Within r²SCAN, Heusler Au2MnAl is found to have a density of 12.25 g/cm³, an energy above competing phases of 16 meV/atom, a cohesive energy of 3.78 eV/atom and a states at Fermi level of 0.36 per eV per atom.

The (100) face of orthorhombic TlAlSiS4 (I222) was studied in r²SCAN, where its semilocal ionisation energy equals 6.57 eV and its semilocal electron affinity equals 2.80 eV.

Within GGA-PBEsol, AlAs grown cation-first on In2PAs that is strained by +0.5% is found to have a size of the barrier's strain of 5.95 %.

Within r²SCAN, Hf2SnN MAX phase is found to have an energy of formation of -1.09 eV/atom.

Within our DFT code (rVV10), cancrinite-type SiO2 containing 12 CH2 bridges is found to have a refractive index of 1.595, a static permittivity of 3.76 and a density of 1.61 g/cm³.

Within VASP (PBEsol, Makov-Payne), lone Sn in HfO2 at Δμ(O) = −2 eV is found to have a depth of the first electron of 0.444 eV, a relaxation energy of the first electron of 0.961 eV, an optical depth of the first electron of 1.40 eV and a binding energy of 0.000 eV.

orthorhombic La2ThTe3 (Immm) was studied in r2SCAN+rVV10, where its energy of formation equals -1.61 eV/atom.

cation-ordered wurtzite Zn3WN4 was studied in the study of doping limits (r2SCAN, against HSE06's band edges), where its p-type doping limit above the valence-band top equals 0.92 eV, its n-type doping limit below the conduction-band bottom equals 0.48 eV and its higher doping limit equals 0.92 eV.

Within r2SCAN+rVV10, monoclinic Rh7Si6Te8 (P2_1/c) is found to have a density of 7.79 g/cm³, an energy above competing phases of 17 meV/atom, a cohesive energy of 4.82 eV/atom and a states at Fermi level of 0.25 per eV per atom.

Ni3Bi2Sb2 (P-3m1) was studied in r²SCAN, where its net moment equals 0.00 μB/atom.

10^19.9 cm⁻³ Ga-doped germanium grown at a temperature of 850 °C was studied in HSE with exchange set by host (25% Si, 33% Ge), where its log10 of the holes per cm³ equals 19.90 and its acceptor level equals 0.00983 eV.

Cu3Pd/Rh(111) under +2% strain at 90 °C was studied in RPBE harmonic vibrations, where its M-CO stretch of atop CO equals 421 cm⁻¹ and its C-O stretch of atop CO equals 2050 cm⁻¹.

Within GGA-PBE, tetragonal CsFe2P2 (I4/mmm) is found to have a net moment of 0.00 μB/atom.

Within r²SCAN, the (103) face of tetragonal HoNi2Si2 (I4/mmm) (remark: on (103), nearest to Ni) is found to have a barrier to splitting gaseous H2 in r2SCAN of 0.01 eV, a barrier to splitting adsorbed H2 in r2SCAN of 0.37 eV, a transition-state energy for splitting H2 in r2SCAN of 0.01 eV and an energy of H2's fragments side by side in r2SCAN of -0.15 eV.

Within r2SCAN+rVV10, the (10-11) surface of CePH (P63/mmc) is found to have a surface energy of 1.37 J/m2.

Within r²SCAN, monoclinic Nd4N2Se3 (C2/m) is found to have an energy of formation of -2.01 eV/atom.

Within r²SCAN, tetragonal Rb2Li3InS4 (P4_2/nnm) is found to have a net moment of 0.00 μB/atom.

trigonal MgI (P-3m1) (start: r²SCAN) was studied in G0W0 from r2SCAN, where its least direct gap by G0W0 from r2SCAN equals 2.55 eV and its excess of the least direct gap over the band gap by G0W0 from r2SCAN equals 0.43 eV.

Within PBEsol Born-Oppenheimer dynamics with relativistic knock-on kinematics, the Tl recoil in GaAs under −1.72% strain is found to have a least electron energy that displaces of 528 keV.

Within r2SCAN+rVV10, beta-Ti6Sn5 is found to have an energy of formation of -0.44 eV/atom.

the +0.5%-strained Rh/Co2/Re1/Ag1 multilayer was studied in GGA-PBEsol, where its strain energy of magnet and cap equals 1.49 J/m².

SnS, doped with 10^18.1 cm⁻³ Na, grown at 500 °C with anion share 1 and 10^−4 bar of hydrogen, annealed at 350 °C was studied in VASP (PBEsol with hybrid band edges) (remark: hydrogen from H2 or its compound with the anion, whichever gives it the lower chemical potential; in holes, at the solubility limit), where its log10 of the doping limit per cm³ equals 20.23.

Within r2SCAN+U, scaled to measurement, monoclinic Cd(OH)2·H2O (P2_1/m) is found to have an energy of Mn²⁺'s emission from r2SCAN+U of 1.72 eV.

Within our DFT code (PBEsol), Si: silicon with 3 Si removed, in charge state −1, structure f1a4c1 is found to have an energy from the start of -0.73 eV.